Calculated properties

Task: estimate the r²SCAN result for an In atom (bonded to 4 O; to 5 O without the defect; 2.70 Å from the defect) at interstitial H (charge -1; as a hydroxyl; nearest metals Zn at 2.6 Å, Ga at 2.7 Å, In at 2.7 Å, Zn at 2.8 Å and Ga at 2.8 Å) in amorphous-phase InGaZnO4 (remark: not checked against measurements; a learned potential made the glass; metals trap two of the electrons, and in HSE06 such forms are almost never as stable as charge +1; without the cell's charged background, about 0.2 eV higher per unit of positive charge; with the core hole its sign may differ).
Answer: initial-state contribution to the In 1s binding energy shift from the average over In atoms in the defect-free film 0.64 eV and initial-state In 1s core-level binding energy shift relative to the same atom in the defect-free structure 0.33 eV